formula, symmetry, case, expt., functional, heat of formation [eV/atom]
rock-salt LaP, Fm-3m, -, formation enthalpy -72.2 kcal/mol (NaCl type), r2SCAN meta-GGA, -1.82
Ge3 Y1, "P6̄2m, #189", -, -, r2SCAN meta-GGA, -0.35
CsNi8Cu12Te4, P4/mmm, -, -, r²SCAN+rVV10, -0.10
Pd5Te, C2/m, -, -, r2SCAN meta-GGA, -0.18
Li12 Mg5 S15 Zn4, "Imm2, #44", -, -, r2SCAN meta-GGA, -1.42
CaCu3Al4O12, Im-3, -, -, r2SCAN meta-GGA, -2.20
C2 Hf8 K1 N8, "P2/m, #10", without spin polarization, -, r2SCAN meta-GGA, -1.59
B3 In2 O9 Y1, "P3̄c1, #165", -, -, HSE06 hybrid DFT, -2.50
Cr1 Lu2 O6, "P2₁2₁2₁, #19", -, -, r2SCAN meta-GGA, -2.85
Ge2 P1 Si9 Zr6, "P1̄, #2", -, -, r2SCAN meta-GGA, -0.66
F1 N3 Sr1 Th2, "R3̄m, #166", -, -, r²SCAN+rVV10, -2.30
Fe7 In1 S32 Sc15 Sr1, "R3m, #160", -, -, r2SCAN meta-GGA, -1.69
strontium oxyorthosilicate (Sr₃SiO₅), "P4/ncc, #130", -, -, HSE06 hybrid DFT, -3.04
O8 P1 Pb3 V1, "R3, #146", without spin polarization, -, r²SCAN+rVV10, -2.10
Bi1 Rh3 Sn1, "P6̄m2, #187", -, -, r²SCAN+rVV10, -0.18
O11 P2 Si3, "P1̄, #2", -, -, r²SCAN+rVV10, -2.73